1. (110) Y3ScIn4 surface (P4/mmm), 7.7 Å film: MACE-MPA-0 (machine-learned potential) surface energy 0.88 J/m²
2. rubidium hexafluorobromate(V) (R-3m): PET-MAD-S 1.6 (machine-learned potential) volume 16.4 Å³ per atom